Within r2SCAN+rVV10, YCa2N2 (R-3m) is found to have a density of 3.31 g/cm³, an energy above competing phases of 16 meV/atom, a cohesive energy of 5.03 eV/atom and a states at Fermi level of 0.14 per eV per atom.